Simulation summary

DFT-r2SCAN run on TcMo4SiB2 [I4/mcm, #140] finished: net magnetic moment μ = 0.00 Bohr magnetons per atom
HSE06+D3 run on La3RuI3 [P21/m] finished: net magnetic moment μ = 0.00 Bohr magnetons per atom
DFT-r2SCAN run on calcium technetium phosphide CaTc4P2 [Cmmm, #65] finished: net magnetic moment μ = 0.00 Bohr magnetons per atom
r²SCAN+rVV10 run on SnGeF4 [C2221] finished: net magnetic moment μ = 0.00 Bohr magnetons per atom
r²SCAN+rVV10 run on LaCoBe2 intermetallic [Cmmm, #65] finished: net magnetic moment μ = 0.00 Bohr magnetons per atom
r²SCAN+rVV10 run on chromium diphosphide [Pnnm, #58] finished: net magnetic moment μ = 0.00 Bohr magnetons per atom
r²SCAN+rVV10 run on K2Te2Se [Immm, #71] finished: net magnetic moment μ = 0.00 Bohr magnetons per atom
r²SCAN+rVV10 run on germanium dichloride [P-3m1, #164] finished: net magnetic moment μ = 0.00 Bohr magnetons per atom